Computed values

RPBE ΔSCF on r2SCAN+rVV10 geometries predicts that a C atom (bonded to 3 F, and to Si of the surface) of intact adsorbed CF3 on clean CoSi2(111) surface with Si–Co–Si trilayer termination (θ = 0.91 nm⁻²) (remark: not checked against measurements; at best metastable, as a reacted form is lower) has an EB(C 1s) + Φ(adsorbate-free surface) − EB(C 1s of C bonded to 4 H in gas-phase CH4) of 3.80 eV.

r2SCAN ΔSCF on r2SCAN+rVV10 geometries gives a C atom (in C10H14CuO4; bonded to 3 H and C, and to Mo of the surface) of the adsorbed product of the step Cu(acac)2 → Cu(acac)* + acac* on pristine Mo(110) (θ = 0.89 nm⁻²) (remark: not checked against measurements; the product may have lower forms) an EB(C 1s) + Φ(adsorbate-free surface) − EB(C 1s of C bonded to 4 H in gas-phase CH4) of -1.16 eV, a C 1s BE shift due to initial-state effects, relative to C with bonds to 4 H in CH4 vapor, with the adsorbate-free surface's WF added of 2.45 eV and a core-hole relaxation component of the carbon 1s binding energy shift relative to C bonded to 4 H in an isolated CH4 molecule, vacuum-aligned by adding the work function of the adsorbate-free slab of -3.61 eV.

PBEsol ΔSCF on r2SCAN+rVV10 geometries predicts that a C atom (in C2H5Ga; bonded to 3 H and C) of reacted GaEt3 (split into C2H5Ga (on Ru) and 2 × C2H5 (on Ru)) on pristine Ru(0001) (θ = 0.99 nm⁻²) (remark: not checked against measurements; other products may be lower; the hole is probably overscreened in this small cell; a charge-transfer final state, so the main line may lie higher) has a ΔEB(C 1s) relative to C bonded to 3 H and C in GaEt3(g), after adding the adsorbate-free surface's work function Φ of -0.48 eV.

PBEsol ΔSCF on r2SCAN+rVV10 geometries predicts that a C atom (in C12H31N4W; bonded to N and 3 C; one of 2 alike) of reacted W(NtBu)2(NMe2)2 (turned into C12H31N4W (with H from the slab, on O)) on α-SiO2(0001) (quartz) with 9.7 geminal Si–OH groups per nm² (θ = 0.70 nm⁻²) (remark: not checked against measurements; other products may be lower) has a core-level C 1s binding-energy shift (relative to C bonded to N and 3 C in gaseous W(NtBu)2(NMe2)2) of 0.23 eV.